{"compound": "K6Bi2O", "space_group": "C2/m", "system": "(100) surface", "method": "the study of a molecule's splitting in DFT (r2SCAN, on a path from the gas that only a learned potential relaxed)", "remark": "on (100)", "r2SCAN activation energy for H2 dissociation from the gas phase [eV]": 0}
{"compound": "Sr6Cr2Ge3MoO18", "space_group": "P-3m1", "method": "r2SCAN", "net magnetization [μB/atom]": 0.00}
{"compound": "Ac4FeAl3O12", "space_group": "R-3m", "method": "r2SCAN+U", "bulk modulus B0 [GPa]": 197}
{"compound": "(10-17) rhombohedral V5B12 surface", "space_group": "R-3m, rhombohedral", "method": "r2SCAN", "surface energy σ [J m-2]": 3.37}